Calculated properties

compound & system & functional & remark & isotropic ²⁷Al hyperfine coupling a [MHz] & axial ²⁷Al hyperfine coupling b (A∥ = a + 2b) [MHz] \\
\hline
α-Al$_{2}$O$_{3}$ & point defect Be$_\text{Al}$, charge +2, spin 3/2, about C3 symmetry, nucleus: Al with 6 O at 1.85 to 1.97 Å, 1.92 Å from the atom with the most spin, mean of 3 alike & r2SCAN on HSE06 geometries & the isotropic part lacks core polarization & -5.51 & 0.34 \\
AlN & point defect Co$_\text{Al}$, charge -1, spin 3/2, about C3v symmetry, nucleus: Al with 4 N at 1.89 Å, 4.99 Å from the atom with the most spin & PBEsol on HSE06 geometries & the isotropic part lacks core polarization & 1.72 & 0.29 \\